Simulation summary

compound, symmetry, theory, result
CuHg2GaSe3S, P1, r²SCAN, volume 24.6 Å³ per atom
Ti5Al3, Cmmm, LDA, density of states within about 0.2 eV of the Fermi level 0.901 states/eV per atom